First-principles data

Q: What does DFT (PBE) give for the lead zirconium niobium oxide Pb$_3$ZrNb$_2$O$_9$ (space group #6)?
A: The ⟨d⟩ from the Nb site to its 5 NNs is 2.041 Å.